DFT results

pre-reactive complex in the gas-phase reaction of HfCl4 with (CH3)3CNH2 forming Hf((CH3)3CNH)Cl3 and HCl, total electron spin 0 by PBE0-D3(BJ)//ωB97X-D3(BJ) (remark: not checked against measurements) => ΔH(298 K) relative to separated reactants -98.8 kJ mol⁻¹